Compound	Space group	Case	Theory	Remark	Result
OH-terminated α-cristobalite SiO2(101) bearing 4.9 single Si–OH groups per square nanometer	-	O atom (in H3O2Si; bonded to H and O; accepting an H bond from O, donating an H bond to O) of the adsorbed product of the step O-SiH3* + H2O2 → O-SiH2(OOH)* + H2 (earlier: SiH3(NiPr2) binds at O-H and loses NiPr2 as HNiPr2), coverage 0.61 per nm²	r2SCAN ΔSCF on r2SCAN+rVV10 geometries	its lab check passed, but had no case like this; the product may have lower forms; less sure, as electrons probably drifted into a level that the hole pulls down	O 1s BE (vs. E_vac of the adsorbate-free surface, one-point calibration to experiment) 539.52 eV; O 1s binding energy shift relative to the substrate peak 1.55 eV; relaxation contribution to the O 1s chemical shift with respect to the substrate peak 0.08 eV
rutile TiO2	-	Fe_Ti defect, net spin 5 μB at charge -1 and 4 μB at charge -2	HSE06 + one-dimensional multiphonon theory	the carrier changes its orbital on the way; depends on the cell's size; from an extrapolated curve; such values missed their lab check badly, and real capture can be far faster	direct NMP electron capture cross section, 300 K, charge state -1 8.4e-15 cm²; direct NMP electron capture cross section, 150 K, charge state -1 1.3e-14 cm²; direct NMP electron capture cross section, 450 K, charge state -1 6.2e-15 cm²; Cn (300 K, direct multiphonon capture, defect charge q = -1 before capture) 1e-07 cm³/s; activation energy of the electron capture cross-section near 300 K, charge state -1 -0.02 eV
RuSi	Pm-3m, #221	free-standing (111) nanofilm (thickness 1.77 nm), 21 atomic layers, both faces Si-terminated, 300 K, current along [10-1]	r2SCAN	not checked against measurements	conductance per unit width in the ballistic limit (Fermi energy shifted by -0.1 eV) 11.0 G₀/nm
amorphous Ga-Zn oxide (Ga:Zn = 1:2)	-	O atom (bonded to 1 Ga and 2 Zn at 1.88 to 1.91 Å), defect-free, quenched sample 5	r2SCAN with semicore states	such values missed their lab check; a learned potential made the glass	nuclear quadrupole coupling constant C_Q of ¹⁷O 4.94 MHz
an O vacancy with added Cl near the interface of amorphous HfO2 on amorphous SiO2	-	0.3 Å into the amorphous HfO2 from interface 1	HISS	one site in one model; a metastable level in HSE06; the same calculation in HSE06 missed its lab check	(+1/0) charge transition level above the VBM of amorphous HfO2 5.54 eV; (0/-1) charge transition level above the VBM of amorphous HfO2 3.44 eV
polar orthorhombic (Pca21) Hf0.5Zr0.5O2 with C on 1.56% of the anion sites and compensating vacancies on 1.56% of the O sites	-	stress-free, one quasi-random Hf16Zr16CO62 cell, single domain, axis 1 the long one and 3 along the polarization as counted from fluorite	r2SCAN+rVV10	not checked against measurements	C11 376 GPa; C22 414 GPa; C33 411 GPa; C23 139 GPa; C13 118 GPa; C12 149 GPa
Si	-	Pt_Si–Sb_Si, net spin 0 μB at charge +1 and 1 μB at charge 0	DD-r2SCAN	such values missed their lab check	E(q = +1, Req of q = 0) − E(q = +1, Req of q = +1) 0.13 eV; electron–phonon coupling strength (Huang–Rhys factor) in charge state +1, from the geometry of charge state 0 7.8; effective phonon energy at charge +1, +1/0 configuration coordinate 17 meV; E(q = 0, Req of q = +1) − E(q = 0, Req of q = 0) 0.13 eV; electron–phonon coupling strength (Huang–Rhys factor) in charge state 0, from the geometry of charge state +1 7.7; effective phonon energy at charge 0, +1/0 configuration coordinate 17 meV
amorphous mixed oxide of indium, gallium and zinc in the atomic proportions 4:2:3	-	In atom (bonded to 5 O; 4.00 Å from the defect) at an O vacancy (charge +2; the missing O was bonded to 1 In, 1 Ga and 1 Zn; nearest metals In at 2.3 Å, Zn at 2.7 Å, Zn at 2.7 Å, Ga at 3.2 Å and Ga at 3.4 Å)	HSE06 on r2SCAN geometries	such values missed their lab check, which had only other elements; a learned potential made the glass; includes a lasting rearrangement of the glass	C_Q(¹¹⁵In) 209 MHz
acid hydrolysis of the Ge–O bond in the GeO2 cluster model Ge(OH)3-OGe(OH)3 by aqueous H3O⁺	-	2 further explicit waters, etchant at 1 mol/L, associative path	ωB97M-V/SMD//B3LYP-D4	this method missed its lab check; in ωB97M-V/SMD it lies below a neighboring minimum, so is no barrier from that side; probably too high, as the hydronium must stay beside the bond	relative Gibbs energy of TS2 (hydrogen transfer, 25 °C, separated reactants as zero) 40.0 kJ/mol; ΔG(TS3, Ge–O cleavage + H transfer) vs. separated reactants at 25 °C 36.7 kJ/mol
cyclo[CH(SiI)CHCHCHCH](ad) → C5H5(ad) + SiI(ad) reaction on the Si termination of HfSi(210) (unit cell with b < c < a)	-	-	harmonic transition-state theory on RPBE//rev-vdW-DF2	the saddle has no imaginary mode on a rigid slab	base-10 logarithm of the forward reaction rate constant in s⁻¹ at 200 °C 5.6; base-10 logarithm of the forward reaction rate constant in s⁻¹ at 300 °C 6.7; base-10 logarithm of the forward reaction rate constant in s⁻¹ at 400 °C 7.5; log10(k_rev/s⁻¹) at 300 °C, per site at unit coverages 4.6
Pca2₁ Hf0.5Zr0.5O2:N (3.12% anion-site substitution, 1.56% of O sites vacant for charge compensation)	-	(111) film at 0% biaxial strain, one quasi-random Hf16Zr16O61N2 cell, lowest unconstrained path found for polarization reversal in 32 formula units	r2SCAN	not checked against measurements	ferroelectric switching barrier 45.6 meV per formula unit
Zr	P63/mmc, #194	Pd solute	PBEsol on r2SCAN geometries	the same calculation in r2SCAN missed its lab check	equilibrium interstitial diffusion activation energy Q, measured from its lowest-energy site 1.63 eV